Relaxed structures from a DFT study of interstitial Cu at the intrinsic stacking fault on (111) in SiC (F-43m)

They can include metastable forms, forms that only their symmetry keeps from distorting, and reference structures, such as a clean host or a free molecule. Many lattices were held, and may come from another functional. Learned potentials proposed many of the starting structures, and made any amorphous part.

A periodic cell with the fault and a point defect at one site (132 C, 1 Cu and 132 Si atoms, charge +1), relaxed in r2SCAN:
265
Lattice="9.2362 -5.3325 0 0 10.6651 0 0 0 27.6685" pbc="T T T"
Si 4.628 -2.673 0.003
Si 7.686 -2.671 0.004
Si 6.188 -0.018 0.014
Si 9.235 0.012 0.004
Si 7.707 2.661 0.003
Si 6.158 5.345 0.003
Si 9.204 5.314 0.014
Si 3.078 5.369 0.014
Si 1.529 7.992 0.004
Si 3.078 -0.097 0.07
Si 1.455 2.715 0.07
Si 4.702 2.715 0.071
C 4.619 -2.665 1.887
C 7.697 -2.668 1.887
C 3.078 -0.007 1.917
C 6.164 -0.004 1.893
C 1.532 2.67 1.917
C 4.624 2.67 1.917
C 7.696 2.665 1.887
C 0.001 5.333 1.887
C 3.078 5.341 1.894
C 6.156 5.333 1.887
C 9.229 5.329 1.894
C 1.538 8 1.887
Si 6.157 -3.555 2.523
Si 9.225 -3.562 2.534
Si 4.629 -0.895 2.534
Si 7.702 -0.892 2.526
Si 3.078 1.778 2.53
Si 6.168 1.771 2.534
Si 7.691 4.441 2.526
Si 1.539 4.457 2.534
Si 4.617 4.457 2.534
Si 0 7.11 2.523
Si 3.078 7.116 2.526
Si 1.528 9.77 2.534
C 6.157 -3.555 4.403
C 9.233 -3.557 4.408
C 4.62 -0.89 4.408
C 7.699 -0.89 4.405
C 3.078 1.777 4.405
C 6.159 1.776 4.408
C 1.539 4.447 4.408
C 4.617 4.447 4.408
C 7.694 4.442 4.404
C 0 7.11 4.403
C 3.078 7.113 4.404
C 1.536 9.775 4.408
Si 3.078 -1.777 5.038
Si 6.16 -1.779 5.038
Si 1.537 0.888 5.038
Si 4.619 0.888 5.038
Si 7.699 0.887 5.038
Si 0 3.555 5.038
Si 3.078 3.557 5.038
Si 6.156 3.555 5.038
Si 9.233 3.554 5.038
Si 1.539 6.224 5.038
Si 4.617 6.224 5.038
Si 7.694 6.22 5.038
C 3.078 -1.777 6.916
C 6.158 -1.778 6.916
C 1.538 0.889 6.916
C 4.617 0.889 6.916
C 7.697 0.888 6.916
C 0 3.555 6.917
C 3.078 3.555 6.916
C 6.156 3.555 6.916
C 9.234 3.555 6.916
C 1.539 6.223 6.916
C 4.617 6.223 6.916
C 7.695 6.221 6.916
Si 4.617 -2.666 7.546
Si 7.696 -2.667 7.546
Si 3.078 0 7.546
Si 6.157 0 7.545
Si 1.539 2.666 7.546
Si 4.617 2.666 7.546
Si 7.696 2.666 7.546
Si 0 5.333 7.546
Si 3.078 5.333 7.545
Si 6.156 5.332 7.546
Si 9.235 5.332 7.545
Si 1.538 8 7.546
C 4.618 -2.666 9.427
C 7.696 -2.666 9.427
C -0.001 0 9.426
C 3.078 0 9.427
C 6.157 0 9.426
C 1.539 2.666 9.427
C 4.617 2.666 9.426
C 7.696 2.666 9.427
C 0 5.332 9.427
C 3.078 5.333 9.426
C 6.157 5.333 9.427
C 1.539 7.999 9.427
Si 6.157 -3.555 10.053
Si 1.539 -0.889 10.053
Si 4.618 -0.888 10.053
Si 7.696 -0.889 10.053
Si -0.001 1.777 10.053
Si 3.078 1.778 10.053
Si 6.157 1.777 10.053
Si 1.539 4.444 10.053
Si 4.617 4.444 10.053
Si 7.696 4.444 10.053
Si -0.001 7.11 10.053
Si 3.078 7.11 10.053
C 6.157 -3.555 11.936
C 1.539 -0.889 11.936
C 4.618 -0.889 11.936
C 7.696 -0.889 11.936
C -0.001 1.777 11.936
C 3.078 1.777 11.936
C 6.157 1.777 11.936
C 1.539 4.444 11.936
C 4.618 4.444 11.936
C 7.696 4.444 11.936
C 0 7.11 11.936
C 3.078 7.11 11.936
Si 7.696 -4.444 12.565
Si 3.078 -1.778 12.565
Si 6.157 -1.777 12.565
Si 1.539 0.889 12.565
Si 4.618 0.889 12.565
Si 7.697 0.889 12.565
Si 0 3.555 12.565
Si 3.078 3.555 12.565
Si 6.157 3.555 12.565
Si 1.539 6.221 12.565
Si 4.618 6.221 12.565
Si 0 8.887 12.565
C 7.696 -4.444 14.455
C 3.078 -1.778 14.455
C 6.157 -1.778 14.455
C 1.539 0.889 14.455
C 4.618 0.889 14.455
C 7.697 0.889 14.455
C -0.001 3.555 14.455
C 3.078 3.555 14.455
C 6.157 3.555 14.455
C 1.539 6.221 14.455
C 4.618 6.221 14.455
C 0 8.887 14.455
Si 6.157 -3.555 15.081
Si 1.539 -0.889 15.081
Si 4.618 -0.889 15.081
Si 7.696 -0.889 15.081
Si -0.001 1.777 15.081
Si 3.078 1.777 15.081
Si 6.157 1.777 15.081
Si 1.539 4.444 15.081
Si 4.618 4.444 15.081
Si 7.697 4.444 15.081
Si 0 7.11 15.081
Si 3.079 7.11 15.081
C 6.157 -3.555 16.973
C 1.54 -0.889 16.972
C 4.618 -0.889 16.972
C 7.696 -0.888 16.973
C 0 1.778 16.973
C 3.079 1.777 16.973
C 6.157 1.778 16.972
C 1.539 4.443 16.972
C 4.618 4.443 16.972
C 7.698 4.444 16.972
C 0 7.11 16.973
C 3.079 7.109 16.973
Si 7.697 -4.443 17.592
Si 6.157 -1.777 17.592
Si 9.235 -1.777 17.591
Si 1.539 0.888 17.591
Si 4.618 0.888 17.591
Si 7.696 0.889 17.592
Si 3.079 3.555 17.591
Si 6.158 3.555 17.591
Si 1.539 6.22 17.592
Si 4.618 6.22 17.592
Si 0 8.888 17.592
Si 3.079 8.886 17.591
C 7.698 -4.443 19.482
C 6.156 -1.777 19.482
C 9.234 -1.776 19.48
C 1.539 0.888 19.481
C 4.618 0.888 19.481
C 7.696 0.89 19.482
C 3.079 3.555 19.481
C 6.16 3.556 19.48
C 1.539 6.22 19.482
C 4.618 6.219 19.482
C 0.001 8.888 19.482
C 3.079 8.884 19.48
Si 7.695 -2.665 20.101
Si 0 0 20.101
Si 3.079 -0.004 20.095
Si 6.157 0 20.101
Si 9.234 0.001 20.101
Si 1.536 2.668 20.095
Si 4.621 2.668 20.095
Si 7.699 2.668 20.101
Si 3.079 5.332 20.101
Si 6.16 5.333 20.101
Si 1.539 7.996 20.101
Si 4.618 7.996 20.101
C 7.692 -2.663 21.993
C 0.001 0.001 21.996
C 3.079 -0.006 21.987
C 6.156 0 21.996
C 9.231 0.002 21.993
C 1.534 2.669 21.987
C 4.623 2.669 21.987
C 7.701 2.67 21.993
C 3.078 5.331 21.996
C 6.162 5.335 21.993
C 1.54 7.993 21.993
C 4.617 7.993 21.993
Si 6.157 -3.555 22.618
Si 9.228 -3.551 22.604
Si 4.618 -0.898 22.604
Si 7.695 -0.888 22.618
Si 3.079 1.777 22.578
Si 6.165 1.781 22.604
Si 1.532 4.448 22.604
Si 4.625 4.448 22.604
Si 7.698 4.445 22.618
Si 0 7.11 22.618
Si 3.078 7.108 22.618
Si 1.539 9.768 22.604
C 3.079 1.777 24.433
C 6.157 -3.555 24.512
C 9.21 -3.547 24.501
C 4.624 -0.916 24.501
C 7.696 -0.889 24.514
C 6.184 1.785 24.501
C 7.697 4.444 24.514
C 1.519 4.463 24.501
C 4.638 4.463 24.501
C 0 7.11 24.512
C 3.079 7.11 24.514
C 1.533 9.749 24.501
Si 6.168 -1.789 25.145
Si 9.231 -1.774 25.141
Si 1.455 0.84 25.072
Si 4.703 0.839 25.071
Si 7.711 0.885 25.145
Si 9.226 3.544 25.145
Si 6.163 3.558 25.141
Si 3.079 3.653 25.071
Si 1.535 6.236 25.145
Si 4.622 6.235 25.145
Si 7.682 6.218 25.145
Si 3.079 8.881 25.141
Cu 3.079 1.779 26.401
C 6.159 -1.783 27.035
C 9.211 -1.763 27.032
C 7.702 0.89 27.035
C 9.234 3.55 27.035
C 6.182 3.569 27.032
C 1.535 6.225 27.035
C 4.621 6.226 27.035
C 7.691 6.223 27.035
C 3.078 8.859 27.032
C 1.474 0.851 27.063
C 4.682 0.851 27.063
C 3.078 3.63 27.063

A periodic cell with the fault and a point defect at one site (132 C, 1 Cu and 132 Si atoms, charge +1), relaxed in r2SCAN:
265
Lattice="9.2362 -5.3325 0 0 10.6651 0 0 0 27.6685" pbc="T T T"
C 0.001 0 1.79
C 4.618 -2.665 1.874
C 7.677 -2.647 1.859
C 3.106 0.009 1.859
C 6.158 0.001 1.872
C 7.691 2.639 1.859
C 1.56 2.686 1.859
C 4.619 2.667 1.873
C 0 5.333 1.874
C 3.079 5.333 1.872
C 6.131 5.341 1.859
C 1.546 7.972 1.859
Si 1.625 -0.937 2.429
Si 0.001 1.876 2.429
Si 7.612 4.395 2.429
Si 6.152 -3.551 2.499
Si 4.633 -0.891 2.503
Si 7.693 -0.874 2.503
Si 3.085 1.781 2.499
Si 6.148 1.767 2.503
Si 4.604 4.441 2.503
Si 1.544 4.459 2.503
Si 0 7.104 2.499
Si 3.089 7.1 2.503
Cu 0 0 3.758
C 6.133 -3.541 4.39
C 1.604 -0.926 4.421
C 4.624 -0.887 4.393
C 7.694 -0.884 4.393
C 3.103 1.792 4.39
C 6.156 1.773 4.393
C 0 1.852 4.421
C 1.543 4.448 4.393
C 4.613 4.445 4.393
C 7.632 4.407 4.421
C 0 7.082 4.39
C 3.081 7.105 4.393
Si 3.11 -1.795 5.04
Si 6.157 -1.765 5.029
Si 4.629 0.884 5.029
Si 7.687 0.882 5.029
Si 6.127 3.537 5.04
Si 0 3.591 5.04
Si 3.08 3.567 5.029
Si 1.549 6.215 5.029
Si 4.608 6.216 5.029
Si 7.613 -4.395 5.097
Si 1.623 0.937 5.097
Si 0 8.791 5.096
C 7.691 -4.44 6.943
C 3.086 -1.781 6.919
C 6.159 -1.777 6.912
C 1.546 0.893 6.943
C 4.618 0.887 6.912
C 7.696 0.89 6.912
C 0 3.563 6.919
C 3.077 3.556 6.912
C 6.151 3.551 6.919
C 1.541 6.223 6.912
C 4.619 6.22 6.912
C 0 8.88 6.942
Si 6.158 0 7.548
Si 3.079 5.333 7.548
Si 4.624 -2.669 7.552
Si 7.697 -2.653 7.56
Si 0 0 7.556
Si 3.09 -0.007 7.56
Si 1.539 2.679 7.56
Si 4.613 2.663 7.552
Si 7.686 2.66 7.56
Si 0 5.339 7.552
Si 6.147 5.326 7.56
Si 1.551 7.993 7.56
C 4.621 -2.668 9.43
C 7.697 -2.663 9.434
C 0 0 9.43
C 3.081 -0.002 9.434
C 6.158 0 9.428
C 1.539 2.669 9.434
C 4.616 2.665 9.43
C 7.694 2.665 9.434
C 0 5.336 9.43
C 3.079 5.332 9.428
C 6.155 5.331 9.434
C 1.542 7.998 9.434
Si 6.158 -3.555 10.063
Si 1.541 -0.889 10.063
Si 4.621 -0.89 10.063
Si 7.697 -0.886 10.063
Si 0 1.779 10.063
Si 3.079 1.777 10.063
Si 6.155 1.776 10.063
Si 1.539 4.447 10.063
Si 4.616 4.442 10.063
Si 7.696 4.443 10.063
Si 0 7.111 10.063
Si 3.082 7.109 10.063
C 6.158 -3.555 11.941
C 1.54 -0.888 11.94
C 4.619 -0.889 11.94
C 7.697 -0.887 11.94
C 0 1.778 11.94
C 3.079 1.777 11.941
C 6.157 1.777 11.94
C 1.54 4.445 11.94
C 4.618 4.443 11.94
C 7.697 4.444 11.94
C 0 7.111 11.941
C 3.08 7.11 11.94
Si 7.697 -4.443 12.575
Si 3.08 -1.778 12.574
Si 6.158 -1.777 12.575
Si 1.539 0.889 12.575
Si 4.618 0.889 12.575
Si 7.697 0.89 12.575
Si 0 3.556 12.574
Si 3.078 3.555 12.575
Si 6.157 3.555 12.574
Si 1.54 6.222 12.575
Si 4.619 6.221 12.575
Si 0 8.888 12.575
C 7.697 -4.443 14.459
C 3.079 -1.777 14.459
C 6.158 -1.777 14.459
C 1.54 0.889 14.459
C 4.618 0.889 14.459
C 7.697 0.89 14.46
C 0 3.556 14.459
C 3.079 3.556 14.46
C 6.158 3.556 14.459
C 1.54 6.222 14.459
C 4.619 6.222 14.459
C 0 8.888 14.459
Si 6.158 -3.554 15.09
Si 1.54 -0.888 15.09
Si 4.618 -0.888 15.09
Si 7.697 -0.888 15.09
Si 0 1.778 15.09
Si 3.079 1.778 15.091
Si 6.158 1.778 15.091
Si 1.54 4.445 15.091
Si 4.618 4.444 15.09
Si 7.697 4.445 15.09
Si 0 7.111 15.091
Si 3.079 7.111 15.09
C 6.158 -3.553 16.978
C 1.54 -0.887 16.978
C 4.618 -0.887 16.978
C 7.697 -0.887 16.978
C 0 1.779 16.978
C 3.079 1.779 16.978
C 6.158 1.779 16.978
C 1.54 4.445 16.978
C 4.618 4.445 16.978
C 7.697 4.445 16.978
C 0 7.112 16.978
C 3.079 7.112 16.978
Si 7.697 -4.442 17.602
Si 3.079 -1.776 17.602
Si 6.158 -1.776 17.602
Si 1.54 0.89 17.602
Si 4.619 0.89 17.602
Si 7.697 0.89 17.602
Si 0 3.557 17.602
Si 3.079 3.557 17.602
Si 6.158 3.557 17.602
Si 1.54 6.223 17.602
Si 4.618 6.223 17.602
Si 0 8.889 17.602
C 7.697 -4.442 19.486
C 3.079 -1.775 19.486
C 6.158 -1.775 19.487
C 1.54 0.891 19.486
C 4.619 0.891 19.487
C 7.697 0.891 19.487
C 0 3.557 19.486
C 3.079 3.557 19.487
C 6.158 3.557 19.486
C 1.54 6.223 19.487
C 4.618 6.224 19.487
C 0 8.89 19.486
Si 4.618 -2.664 20.11
Si 7.697 -2.664 20.11
Si 0 0.002 20.11
Si 3.079 0.002 20.11
Si 6.158 0.002 20.11
Si 1.54 2.668 20.11
Si 4.619 2.669 20.11
Si 7.697 2.668 20.11
Si 0 5.334 20.11
Si 3.079 5.335 20.11
Si 6.158 5.335 20.11
Si 1.54 8.001 20.11
C 4.618 -2.664 21.998
C 7.697 -2.665 21.998
C 0.001 0.002 21.998
C 3.079 0.002 21.997
C 6.158 0.002 21.999
C 1.54 2.668 21.997
C 4.62 2.669 21.998
C 7.698 2.668 21.998
C 0.001 5.333 21.998
C 3.079 5.334 21.999
C 6.158 5.335 21.998
C 1.539 8 21.998
Si 6.157 -3.553 22.618
Si 1.54 -0.887 22.618
Si 4.618 -0.887 22.619
Si 7.697 -0.888 22.619
Si 0.001 1.779 22.618
Si 3.08 1.78 22.618
Si 6.159 1.779 22.619
Si 1.54 4.445 22.619
Si 4.619 4.446 22.619
Si 7.697 4.445 22.618
Si 0 7.11 22.618
Si 3.079 7.112 22.619
C 6.155 -3.552 24.507
C 1.54 -0.888 24.508
C 4.618 -0.886 24.509
C 7.697 -0.889 24.509
C 0.001 1.779 24.508
C 3.082 1.78 24.507
C 6.16 1.779 24.509
C 1.541 4.443 24.509
C 4.62 4.446 24.509
C 7.697 4.445 24.508
C 0 7.108 24.507
C 3.078 7.112 24.509
Si 7.695 -4.441 25.122
Si 3.079 -1.776 25.129
Si 6.156 -1.775 25.128
Si 1.543 0.892 25.122
Si 4.621 0.892 25.128
Si 7.698 0.887 25.128
Si 0.001 3.556 25.129
Si 3.082 3.557 25.128
Si 6.158 3.556 25.129
Si 1.54 6.22 25.128
Si 4.616 6.224 25.128
Si 0.001 8.885 25.123
C 7.692 -4.44 27.015
C 3.079 -1.776 27.023
C 6.153 -1.774 27.021
C 1.545 0.893 27.014
C 4.623 0.893 27.021
C 7.698 0.884 27.021
C 0.001 3.555 27.024
C 3.084 3.558 27.021
C 6.159 3.556 27.023
C 1.539 6.217 27.021
C 4.614 6.225 27.021
C 0.001 8.883 27.015
Si 4.617 -2.665 27.646
Si 7.69 -2.661 27.631
Si 0.001 0.001 27.605
Si 3.087 0.005 27.631
Si 6.158 0.001 27.645
Si 1.547 2.672 27.631
Si 4.62 2.668 27.646
Si 7.697 2.658 27.631
Si 0 5.332 27.646
Si 3.079 5.333 27.645
Si 6.15 5.337 27.631
Si 1.54 7.991 27.631

A periodic cell with the fault and a point defect at one site (132 C, 1 Cu and 132 Si atoms, charge +1), relaxed in r2SCAN:
265
Lattice="9.2362 -5.3325 0 0 10.6651 0 0 0 27.6685" pbc="T T T"
C 4.618 -2.667 1.878
C 7.697 -2.667 1.878
C 0 0 1.878
C 3.079 -0.001 1.878
C 6.158 -0.001 1.878
C 1.54 2.666 1.878
C 4.618 2.666 1.878
C 7.697 2.666 1.878
C 0 5.332 1.878
C 3.079 5.332 1.878
C 6.158 5.332 1.878
C 1.54 7.998 1.878
Si 6.158 -3.556 2.503
Si 1.54 -0.889 2.503
Si 4.618 -0.889 2.503
Si 7.697 -0.889 2.503
Si 0 1.777 2.503
Si 3.079 1.777 2.503
Si 6.158 1.777 2.503
Si 1.54 4.443 2.503
Si 4.618 4.443 2.503
Si 7.697 4.443 2.503
Si 0 7.109 2.503
Si 3.079 7.109 2.503
C 6.158 -3.556 4.389
C 1.54 -0.889 4.389
C 4.618 -0.889 4.389
C 7.697 -0.889 4.389
C 0 1.777 4.389
C 3.079 1.777 4.389
C 6.158 1.777 4.389
C 1.54 4.443 4.389
C 4.618 4.443 4.389
C 7.697 4.443 4.389
C 0 7.11 4.389
C 3.079 7.11 4.389
Si 7.697 -4.444 5.012
Si 3.079 -1.778 5.011
Si 6.158 -1.778 5.011
Si 1.54 0.888 5.012
Si 4.618 0.888 5.012
Si 7.697 0.888 5.011
Si 0 3.555 5.012
Si 3.079 3.555 5.012
Si 6.158 3.555 5.011
Si 1.54 6.221 5.012
Si 4.618 6.221 5.011
Si 0 8.887 5.011
C 7.697 -4.444 6.9
C 3.079 -1.778 6.899
C 6.158 -1.778 6.899
C 1.54 0.889 6.9
C 4.618 0.889 6.9
C 7.697 0.888 6.899
C 0 3.555 6.901
C 3.079 3.555 6.901
C 6.158 3.555 6.899
C 1.54 6.221 6.9
C 4.618 6.221 6.899
C 0 8.887 6.899
Si 4.618 -2.667 7.518
Si 7.697 -2.667 7.52
Si 0 0 7.52
Si 3.079 0 7.52
Si 6.158 0 7.52
Si 1.54 2.666 7.521
Si 4.619 2.666 7.52
Si 7.697 2.666 7.518
Si 0 5.332 7.52
Si 3.079 5.332 7.52
Si 6.158 5.332 7.52
Si 1.54 7.999 7.52
C 4.619 -2.667 9.407
C 7.697 -2.666 9.411
C 0 -0.001 9.411
C 3.079 -0.001 9.411
C 6.157 0 9.409
C 1.54 2.666 9.413
C 4.619 2.666 9.411
C 7.697 2.666 9.407
C 0 5.333 9.411
C 3.08 5.333 9.411
C 6.158 5.333 9.409
C 1.54 7.998 9.409
Si 6.156 -3.555 10.027
Si 9.235 -3.556 10.029
Si 4.619 -0.891 10.027
Si 7.696 -0.888 10.028
Si 3.08 1.777 10.029
Si 6.16 1.778 10.027
Si 9.235 1.779 10.027
Si 1.54 4.445 10.028
Si 4.62 4.445 10.028
Si 7.697 4.442 10.027
Si 3.081 7.111 10.027
Si 1.54 9.774 10.028
C 9.233 -3.557 11.923
C 4.62 -0.893 11.918
C 7.694 -0.887 11.92
C 3.082 1.775 11.923
C 6.162 1.778 11.918
C 9.234 1.781 11.918
C 1.54 4.448 11.923
C 4.621 4.445 11.92
C 7.695 4.439 11.918
C 3.082 7.113 11.918
C 6.153 7.111 11.918
C 1.54 9.773 11.92
Si 3.081 -1.776 12.548
Si 6.158 -1.78 12.548
Si 9.232 -1.775 12.535
Si 1.54 0.883 12.535
Si 4.631 0.882 12.531
Si 7.699 0.889 12.548
Si 3.084 3.557 12.535
Si 6.157 3.553 12.548
Si 9.235 3.556 12.548
Si 1.54 6.235 12.531
Si 4.616 6.222 12.548
Si 7.685 6.214 12.531
C 3.083 -1.773 14.448
C 6.16 -1.784 14.448
C 9.226 -1.772 14.435
C 1.54 0.877 14.436
C 4.656 0.867 14.425
C 7.704 0.889 14.448
C 6.155 3.549 14.448
C 3.089 3.561 14.436
C 9.233 3.56 14.448
C 4.612 6.222 14.448
C 7.659 6.199 14.425
C 1.54 6.265 14.425
Si 9.169 -3.594 15.014
Si 3.147 1.738 15.014
Si 1.54 4.521 15.014
Si 4.626 -0.9 15.079
Si 7.691 -0.885 15.076
Si 6.171 1.776 15.079
Si 9.231 1.79 15.079
Si 4.625 4.447 15.076
Si 7.689 4.432 15.079
Si 3.085 7.122 15.079
Si 6.144 7.109 15.079
Si 1.54 9.769 15.076
Cu 1.54 2.665 16.391
C 9.17 -3.594 16.997
C 4.621 -0.894 16.974
C 7.669 -0.873 16.973
C 3.146 1.739 16.997
C 6.164 1.777 16.974
C 9.233 1.782 16.974
C 7.695 4.438 16.974
C 1.54 4.52 16.997
C 4.647 4.46 16.973
C 3.082 7.114 16.974
C 6.152 7.11 16.974
C 1.54 9.743 16.973
Si 6.146 -1.784 17.61
Si 4.652 0.869 17.621
Si 7.697 0.901 17.61
Si 6.169 3.549 17.61
Si 9.226 3.547 17.61
Si 4.619 6.233 17.61
Si 7.664 6.201 17.621
Si 1.54 6.259 17.621
Si 3.09 8.88 17.61
Si 9.145 -1.726 17.677
Si 1.54 0.783 17.678
Si 3.17 3.607 17.678
C 3.081 -1.777 19.493
C 6.158 -1.78 19.493
C 9.229 -1.774 19.523
C 1.54 0.879 19.523
C 4.625 0.884 19.5
C 7.699 0.889 19.493
C 3.087 3.559 19.523
C 6.158 3.552 19.493
C 9.235 3.555 19.493
C 1.54 6.228 19.5
C 4.617 6.222 19.493
C 7.691 6.217 19.5
Si 4.618 -2.667 20.131
Si 7.685 -2.674 20.142
Si 3.091 -0.008 20.142
Si 6.163 -0.004 20.133
Si 1.54 2.666 20.136
Si 4.63 2.659 20.142
Si 7.697 2.666 20.131
Si 0 5.345 20.142
Si 3.079 5.345 20.142
Si 6.152 5.329 20.133
Si 9.225 5.325 20.142
Si 1.54 8.004 20.133
C 4.618 -2.667 22.01
C 7.695 -2.669 22.016
C 3.082 -0.002 22.016
C 6.16 -0.002 22.012
C 1.54 2.665 22.011
C 4.621 2.664 22.016
C 7.697 2.665 22.01
C 0.001 5.335 22.016
C 3.079 5.335 22.016
C 6.155 5.33 22.012
C 9.234 5.33 22.016
C 1.54 8.001 22.012
Si 9.235 -3.557 22.646
Si 1.54 -0.889 22.646
Si 4.621 -0.891 22.646
Si 7.698 -0.89 22.646
Si 3.08 1.776 22.646
Si 6.16 1.775 22.646
Si 1.54 4.444 22.646
Si 4.618 4.443 22.646
Si 7.694 4.441 22.646
Si 0.001 7.112 22.646
Si 3.079 7.112 22.646
Si 6.155 7.107 22.646
C 1.54 -0.889 24.525
C 4.619 -0.89 24.525
C 7.698 -0.89 24.525
C 0 1.776 24.524
C 3.079 1.776 24.524
C 6.159 1.776 24.525
C 1.54 4.443 24.524
C 4.618 4.442 24.525
C 7.696 4.442 24.525
C 0 7.11 24.525
C 3.079 7.11 24.525
C 6.157 7.108 24.525
Si 3.079 -1.778 25.155
Si 6.158 -1.779 25.155
Si 1.54 0.888 25.154
Si 4.619 0.887 25.154
Si 7.698 0.888 25.155
Si 0 3.554 25.154
Si 3.079 3.554 25.154
Si 6.157 3.553 25.155
Si 1.54 6.221 25.154
Si 4.618 6.22 25.155
Si 7.696 6.22 25.154
Si 0 8.887 25.155
C 7.697 -4.445 27.035
C 3.079 -1.778 27.036
C 6.158 -1.779 27.036
C 1.54 0.888 27.035
C 4.618 0.888 27.035
C 7.697 0.888 27.036
C 0 3.554 27.036
C 3.079 3.554 27.035
C 6.157 3.554 27.036
C 1.54 6.221 27.035
C 4.618 6.22 27.036
C 0 8.887 27.036
Si 4.618 -2.667 27.663
Si 7.697 -2.667 27.663
Si 0 -0.001 27.663
Si 3.079 -0.001 27.663
Si 6.158 -0.001 27.663
Si 1.54 2.665 27.663
Si 4.618 2.665 27.663
Si 7.697 2.665 27.663
Si 0 5.332 27.663
Si 3.079 5.332 27.663
Si 6.157 5.332 27.663
Si 1.539 7.998 27.663
